| crystal | symmetry | method | logarithmic volume derivative of the magnetic moment | bulk modulus B [GPa] |
|---|---|---|---|---|
| ZrFe₆Ga₆ | No. 71 | r²SCAN | 0.95 | 133 |
| Zr₄FeN₂ | No. 63 | r²SCAN | 3.00 | 173 |
| Zr₂CoNi | No. 11 | r²SCAN | 9.13 | 128 |
| Ta₂VFe₃ | No. 194 | r²SCAN | 1.39 | 203 |
| TiTa₃ | No. 225 | r²SCAN | 5.12 | 167 |
| V₄Sn₂CN | No. 164 | r²SCAN | 2.63 | 145 |
| ZrTi2Sn | Cmcm | r²SCAN | 5.22 | 113 |
| CaFe₂B₆ | No. 71 | r²SCAN | 2.28 | 201 |